compound, symmetry, case, theory, mean distance to the nearest neighbour [Å], distance between the film's outermost nuclei [Å], shortest distance between two atoms [Å]
monoclinic Ti3Se4(010) surface, C2/m, film 8.7 angstroms in thickness, r²SCAN, 2.482, 7.865, 2.392